r2SCAN+rVV10 predicts that the band of the rock of CH3 bonded to C (mixed with the twist of CH2 bonded to C and Mo; the higher in wavenumber of 2 such; one mode per cell) at the reacting site after the step O-MoCl4* + AlEt3 → O-MoEtCl3* + AlEt2Cl (earlier: MoCl5 binds at O-H and loses Cl as HCl) on α-cristobalite SiO2(101) with 4.9 single silanols per nm² (1.6 nm² cell) (remark: such values missed their lab check in r2SCAN+rVV10; the product may have lower forms) has a harmonic wavenumber of 1226 cm-1 and a harmonic wavenumber with D in place of H of 968 cm-1.
PBEsol gives the band of the bend of SiH bonded to three Mo (the lower in wavenumber of 2 such; one mode per cell) at the reacting site before the step Cl* + SiH3* → SiH3Cl (earlier: SiH3Cl dissociates at its bond to Cl) on clean (110) surface of molybdenum (1.1 nm² supercell) (remark: such values missed their lab check in r2SCAN+rVV10) a harmonic wavenumber of 475 cm-1.
rev-vdW-DF2 predicts that the band of the C-O stretch of CO bonded to Ru (one mode per cell) at the reacting site after the step Ni(CO)4 → Ni(CO)3* + CO* on bare Ru(0001) (1.0 nm² cell) (remark: such values missed their lab check in r2SCAN+rVV10; the product may have lower forms) has a harmonic wavenumber of 1975 cm-1.
rev-vdW-DF2 gives the band of the antisymmetric N-H stretch of hydrogen-bonded NH2 bonded to Si (one mode per cell) at the reacting site before the step N-H* + HfCl4 → N-HfCl3* + HCl on amorphous Si3N4 surface carrying 4.3 × 10¹⁴ NH2/cm² and 4.3 × 10¹⁴ NH/cm² (1.2 nm² supercell) (remark: such values missed their lab check in r2SCAN+rVV10; one small patch, and a learned potential made the glass) a harmonic wavenumber of 3533 cm-1.
PBEsol gives the band of the rock of CH3 bonded to N (mixed with the skeletal bend at N bonded to two C and two La; the 4th highest in wavenumber of 4 such; one mode per cell) at the reacting site after the step SiMe3(NMe2) → SiMe3* + NMe2* on bare hexagonal La2O3(0001) (1.2 nm² supercell) (remark: such values missed their lab check in r2SCAN+rVV10; the product may have lower forms) a harmonic wavenumber of 489 cm-1.
r2SCAN+rVV10 predicts that the band of the symmetric C-H stretch of CH3 bonded to Ir (one mode per cell) at the reacting site after the step SiMe3* → SiMe2* + Me* (earlier: SiMe3(NMe2) dissociates at its bond to NMe2) on clean (111) surface of iridium (1.0 nm² supercell) (remark: such values missed their lab check in r2SCAN+rVV10; the product may have lower forms) has a harmonic wavenumber of 2993 cm-1, an anharmonic wavenumber (Morse estimate) of 2859 cm-1 and a harmonic wavenumber with D in place of H of 2140 cm-1.
RPBE at r2SCAN's lattice gives a P dopant on a Ge site complexed with an O vacancy (P_Ge–V_O) in α-quartz germanium oxide (charge -1, C1 symmetry, local vibrational mode: the 3rd highest of 7, mostly of atoms other than the defect's P, in a phonon gap) (remark: its lab check passed, but had no case like this) a harmonic wavenumber of 638 cm-1.
r2SCAN+rVV10 predicts that the band of the bend of OH bonded to three Al (the higher in wavenumber of 2 such; 4 modes per cell) at the reacting site before the step O-H* + HfCl4 → O-HfCl3* + HCl on hydroxylated α-Al2O3(1-102) (4.1 terminal OH/nm², 4.1 bridging OH/nm²) (1.2 nm² supercell) (remark: such values missed their lab check in r2SCAN+rVV10) has a harmonic wavenumber (intensity-weighted mean) of 1236 cm-1 and a harmonic wavenumber with D in place of H of 910 cm-1.